DFT results

Formula; Space group; Method; Result
orthorhombic intermetallic ScZr₂Ru; #44; r²SCAN; "electric field gradient V_zz at Sc 3.27 ×10²¹ V/m²; EFG asymmetry parameter η at the Sc site 0.19; Sc quadrupolar coupling magnitude 17.4 MHz; highest NQR transition frequency for Sc 3.72 MHz; electric field gradient V_zz at Ru -6.19 ×10²¹ V/m²; EFG asymmetry parameter η at the Ru site 0.62"
monoclinic C₄H₈ErNO₈; #4; r2SCAN+rVV10; "electric field gradient V_zz at N 1.07 ×10²¹ V/m²; EFG asymmetry parameter η at the N site 0.23; N quadrupolar coupling magnitude 0.530 MHz; highest NQR transition frequency for N 0.428 MHz"
C9H4N3OSTl; P21/c; r2SCAN+rVV10; "electric field gradient V_zz at S 16.8 ×10²¹ V/m²; EFG asymmetry parameter η at the S site 0.84; S quadrupolar coupling magnitude 28.2 MHz; highest NQR transition frequency for S 15.7 MHz"
orthorhombic intermetallic Y₂GaSn; #38; r²SCAN; "electric field gradient V_zz at Ga -5.19 ×10²¹ V/m²; EFG asymmetry parameter η at the Ga site 0.43; Ga quadrupolar coupling magnitude 21.5 MHz; highest NQR transition frequency for Ga 11.1 MHz; electric field gradient V_zz at Sn -9.60 ×10²¹ V/m²; EFG asymmetry parameter η at the Sn site 0.34"
CsH2AsO4; Fdd2; r²SCAN; "electric field gradient V_zz at Cs 4.09 ×10²¹ V/m²; EFG asymmetry parameter η at the Cs site 0.98; Cs quadrupolar coupling magnitude 0.339 MHz; highest NQR transition frequency for Cs 0.065 MHz; electric field gradient V_zz at H 2.02 ×10²¹ V/m²; EFG asymmetry parameter η at the H site 0.13"
tetragonal intermetallic MgZr₂Al₂; #127; r²SCAN; "electric field gradient V_zz at Mg 0.73 ×10²¹ V/m²; EFG asymmetry parameter η at the Mg site 0.00; Mg quadrupolar coupling magnitude 3.50 MHz; highest NQR transition frequency for Mg 1.05 MHz; electric field gradient V_zz at Zr 8.21 ×10²¹ V/m²; EFG asymmetry parameter η at the Zr site 0.20"
Zr2PdPt; Pmn21; r²SCAN; "electric field gradient V_zz at Pd 8.94 ×10²¹ V/m²; EFG asymmetry parameter η at the Pd site 0.11; Pd quadrupolar coupling magnitude 143 MHz; highest NQR transition frequency for Pd 42.7 MHz"
orthorhombic thallium chromium molybdenum oxide TlCrMo₂O₈; #62; r2SCAN+U; "electric field gradient V_zz at Tl -4.66 ×10²¹ V/m²; EFG asymmetry parameter η at the Tl site 0.14; electric field gradient V_zz at Cr -0.57 ×10²¹ V/m²; EFG asymmetry parameter η at the Cr site 0.94; Cr quadrupolar coupling magnitude 2.08 MHz; highest NQR transition frequency for Cr 1.18 MHz"
MgCuSn2As4; I-4; r2SCAN+rVV10; "electric field gradient V_zz at Mg -0.13 ×10²¹ V/m²; EFG asymmetry parameter η at the Mg site 0.00; Mg quadrupolar coupling magnitude 0.635 MHz; highest NQR transition frequency for Mg 0.190 MHz; electric field gradient V_zz at Cu 0.68 ×10²¹ V/m²; EFG asymmetry parameter η at the Cu site 0.00"
monoclinic strontium lanthanum plutonium oxide Sr₂LaPuO₆; #14; r2SCAN+U; "electric field gradient V_zz at Sr -6.09 ×10²¹ V/m²; EFG asymmetry parameter η at the Sr site 0.59; Sr quadrupolar coupling magnitude 44.9 MHz; highest NQR transition frequency for Sr 7.27 MHz; electric field gradient V_zz at La 6.43 ×10²¹ V/m²; EFG asymmetry parameter η at the La site 0.57"
EuHfO3Cl; C2/m; r²SCAN; "electric field gradient V_zz at Hf -15.5 ×10²¹ V/m²; EFG asymmetry parameter η at the Hf site 0.04; Hf quadrupolar coupling magnitude 1266 MHz; highest NQR transition frequency for Hf 271 MHz; electric field gradient V_zz at Cl 1.98 ×10²¹ V/m²; EFG asymmetry parameter η at the Cl site 0.57"
cubic silver germanide Ag₇Ge; #225; r²SCAN; electric field gradient V_zz at Ge 0.00 ×10²¹ V/m²